Computed values

[r2SCAN on r2SCAN+rVV10 geometries] bare Si(100) p(2×2) surface with tilted dimers, C atom (bonded to 2 H, and to 2 Si of the surface) of intact adsorbed CH2, adsorbed at a surface density of 0.85 × 10¹⁴ per cm²: ground-state partial charge on C from Bader analysis = -1.43 e, Bader charge of C with the core hole (hole charge included) = -1.69 e, gain in QTAIM electron population of the adsorbate due to the core hole (exaggerates the charge transfer) = 0.42
[ωB97M-V//ωB97X-D3(BJ)] gas-phase dissociative electron attachment e⁻ + MoCl2(NCMe) → MoCl(NCMe) + Cl⁻, NCMe: acetonitrile (remark: not checked against measurements; a ground state's spin is unsure): minimum energy thermochemically required for the reaction at 0 K = 0.61 eV